Calculated properties

Compound; Case; Method; Remark; Indium 3d core-level binding energy minus its mean value in the film without defects [eV]
am-InGaZnO4; "In atom (neighbours O at 2.06, 2.08, 2.10, 2.10 and 2.20 Å; nearest metal Ga at 3.15 Å), defect-free, melt-quenched sample 5"; HSE06 ΔSCF on r2SCAN geometries; "not checked against measurements; a learned potential made the glass"; -0.13